Computed values

compound; system; functional; remark; quadrupole coupling C_Q of ⁶⁷Zn [MHz]
InGaZnO4 with an amorphous structure; Zn atom (bonded to 4 O at 1.88 to 2.20 Å), no defects, quench #5; LAK on r²SCAN geometries; "such values missed their lab check; a learned potential made the glass"; 33.9